DFT results

1. unsupported 6-cation-layer HfO2 (111) slab cleaved from the monoclinic P21/c phase, bare: r2SCAN+rVV10 (remark: the same calculation in HSE06 missed its lab check; the k-mesh can miss a band edge) E_vac − E_VBM(bulk) averaged over both surfaces 7.38 eV
2. T-phase (P42/nmc) ZrO2 (100) film with 5 layers of metal ions and vacuum on both sides, indexed on a 3.6 × 3.6 × 5.2 Å cell, bare: HSE06 on r2SCAN+rVV10 geometries (remark: this method missed its lab check; the k-mesh can miss a band edge) E_vac − E_VBM(bulk) averaged over both surfaces 6.71 eV
3. unsupported 6-cation-layer Hf0.5Zr0.5O2 (010) slab cleaved from the monoclinic P21/c phase, Hf and Zr in alternate planes, with 3 H2O taken up on each face per 27 Å² cell: r2SCAN+rVV10 (remark: the same calculation in HSE06 missed its lab check; some molecules are loosely bound and turn easily; sensitive to the arrangement of H; the k-mesh can miss a band edge) depth of the bulk valence band maximum below the higher of the two surface vacuum levels 5.79 eV, E_vac − E_VBM(bulk) on the side with the lower vacuum level 5.72 eV
4. a free-standing (001) film of 6 cation layers cut from β (C2/m) Ga2O3, indexed on a 12.2 × 3.0 × 5.8 Å cell, 2×1 cell, with 4 H2O taken up on each face per 37 Å² cell: r2SCAN+rVV10 (remark: the same calculation in HSE06 missed its lab check; some molecules are loosely bound and turn easily; sensitive to the arrangement of H; the k-mesh can miss a band edge) E_vac − E_VBM(bulk) averaged over both surfaces 7.33 eV